DFT results

| Crystal | Space group | Functional | Result |
|---|---|---|---|
| ScTe | P63/mmc | rSCAN | density of states within about 0.2 eV of the Fermi level 0.592 states/eV per atom |
| hexagonal CaINSr | P6<sub>3</sub>mc | r²SCAN | calculated smallest direct gap 2.587 eV |